With PBE0-D3(BJ)//ωB97X-D3(BJ), we obtain for the gas-phase EI fragmentation W(O)H + e⁻ → [WH]⁺ + O + 2e⁻ (remark: not checked against measurements) a thermochemical threshold energy at 0 K of 15.03 eV.
Calculations on the gas-phase dissociative electron attachment e⁻ + CuFCl → CuF + Cl⁻ with ωB97M-V//ωB97X-D3(BJ) (remark: not checked against measurements) yield a thermochemical threshold energy at 0 K of -0.70 eV.
With r2SCAN-D4//ωB97X-D3(BJ), we obtain for the gas-phase dissociative ionization e⁻ + SH(NEt2) → S(NEt2)⁺ + H + 2 e⁻ (remark: not checked against measurements) a thermochemical threshold energy at 0 K of 10.22 eV.
Calculations on the gas-phase DEA reaction AlCl2(PH3) + e⁻ → AlCl(PH3)⁻ + Cl with r2SCAN-D4//ωB97X-D3(BJ) (remark: not checked against measurements) yield a thermochemical threshold energy at 0 K of 3.27 eV.